Simulation summary

Task: estimate the DFT-PBEsol result for cubic K<sub>2</sub>TeCl<sub>6</sub> (Fm-3m) (lattice fixed to that of Rb<sub>2</sub>TeCl<sub>6</sub>).
Answer: calculated smallest direct gap 2.713 eV

Q: What does HSE06+D3(BJ) give for C<sub>4</sub>H<sub>8</sub>N<sub>10</sub>O<sub>8</sub> (P-1) (under biaxial strain of +3% in the (001) plane)?
A: The calculated smallest direct gap is 3.823 eV.

Task: estimate the DFT-PBEsol result for Be<sub>4</sub>MgTe<sub>5</sub> (I-4m2) (lattice fixed to that of Be<sub>4</sub>CdTe<sub>5</sub>).
Answer: calculated smallest direct gap 1.891 eV

Q: What does hybrid DFT (HSE06) give for wurtzite CdO (P63mc) (+1% uniaxial strain along [11-20])?
A: The calculated smallest direct gap is 1.113 eV.
In experiments on unstrained CdO (rocksalt, Fm-3m), the smallest direct gap is 2.3 eV (optical band gap).

Q: What does HSE06+D3(BJ) give for cubic CsPbCl3 (Pm-3m)?
A: The calculated smallest direct gap is 2.804 eV.

Task: estimate the PBE0 result for Cd<sub>4</sub>MgHgBe<sub>2</sub>Te<sub>8</sub> (Imm2) (under +3.6% shear between [001] and [010]).
Answer: calculated smallest direct gap 2.321 eV

Q: What does hybrid DFT (HSE06) give for CuAgMgSiSe2Te2 (C2)?
A: The calculated smallest direct gap is 1.399 eV.

Task: estimate the HSEsol result for Sn<sub>3</sub>Sc<sub>6</sub>Te<sub>11</sub>Se (Cm).
Answer: calculated smallest direct gap 1.116 eV

Task: estimate the PBE0 result for BAlN<sub>2</sub> (Pca2<sub>1</sub>).
Answer: calculated smallest direct gap 6.753 eV

Q: What does PBE0@PBE give for AlB<sub>5</sub>N<sub>6</sub> (P3m1) (external pressure of 9 GPa)?
A: The calculated smallest direct gap is 6.758 eV.

Task: estimate the DD-PBE0 result for C18H10Cl2 (P-1) (at 4 GPa).
Answer: calculated smallest direct gap 2.012 eV

Task: estimate the HSE06+D3 result for InGa<sub>2</sub>TeSe<sub>2</sub> (P3m1) (external pressure of 1 GPa).
Answer: calculated smallest direct gap 0.923 eV